Simulation summary

- palmierite-type Ba3Nb2O8 (space group R-3m): DFT (r2SCAN) elongation of the equilibrium crystal habit 1.08, ECS flatness 1, proportion of the equilibrium particle surface occupied by the dominant facet type 29 %, Wulff-averaged surface energy 0.635 J/m2, 5 nm particle formation energy -3.075 eV atom⁻¹, particle sphericity from the Wulff construction 0.96
- ordered In0.75Al0.25As (space group I-42m, No. 121), (102) surface: DFT (r2SCAN) γ_surf 0.64 J/m2
- SrAuP (space group P63/mmc, No. 194), (10-11) surface: DFT (r2SCAN) γ_surf 0.81 J/m2
- Na2CuAs (space group Cmcm): DFT (PBEsol) ρ 3.74 g/cm³, E_hull (compound itself excluded from the hull) -26 meV atom⁻¹